Simulation summary

r2SCAN+D3(BJ) gives ZnTaNO2 [I4/mcm] a computed energy gap of 0.49 eV.

HSE12s predicts that CdSn2As2 [R-3m] has a computed energy gap of 0.00 eV.

DFT-HSE06 gives Ba2N2Br [C2/c] a computed energy gap of 0.00 eV.

DFT-r2SCAN gives γ-Ge3N4 [Fd-3m] a computed energy gap of 2.68 eV.

RS-DDH gives WSTe [R3m] (at 1.5 GPa) a computed energy gap of 0.89 eV.

HSEsol predicts that B5P3Sb2 [R3m] (+2% (0001) biaxial strain) has a computed energy gap of 0.84 eV.

HSE06+D3(BJ) predicts that Bi4Se4Br3Cl [Cm] has a computed energy gap of 1.89 eV.

HSE06+D3(BJ) predicts that Ti2Te5Se [Pm] has a computed energy gap of 0.00 eV.